DFT results

We ran r2SCAN+rVV10 with HSE06 band edges on Fm-3m Au(110) on I4/mmm Nd2O2Te(103) (remark: this method failed a lab check: a barrier's change between two metals on one substrate; 4f levels left out) and found that its electron barrier is 0.970 eV and its hole barrier is 1.20 eV.
We ran r2SCAN+rVV10 with HSE06 band edges on tetragonal KAlF4(102) covered by cubic YPt3(111) (remark: this method failed a lab check: a barrier's change between two metals on one substrate) and found that its electron barrier is 2.90 eV and its hole barrier is 6.80 eV.
When rhombohedral MgCN2(01-12) covered by cubic Pb(100) is calculated with r2SCAN+rVV10 with HSE06 band edges (remark: this method failed a lab check: a barrier's change between two metals on one substrate), the electron barrier is 2.40 eV and the hole barrier is 2.63 eV.
We ran r2SCAN+rVV10 with HSE06 band edges on Cmcm ScGe(111) on C2/m In2Ge2O7(111) (remark: this method failed a lab check: a barrier's change between two metals on one substrate) and found that its electron barrier is 0.172 eV and its hole barrier is 3.71 eV.